{"formula": "KBaPt2As2", "sg": "P-6m2", "xc": "r²SCAN", "magnetic moment per atom [Bohr magnetons per atom]": 0.00}
{"formula": "ZrIrGe", "sg": "Pnma", "xc": "GGA-PBE", "magnetic moment per atom [Bohr magnetons per atom]": 0.00}
{"formula": "Fe6Ni2N", "sg": "I4/mmm", "xc": "GGA-PBE", "magnetic moment per atom [Bohr magnetons per atom]": 1.70}
{"formula": "ZnB2O4", "sg": "I-42d", "xc": "r²SCAN", "magnetic moment per atom [Bohr magnetons per atom]": 0.00}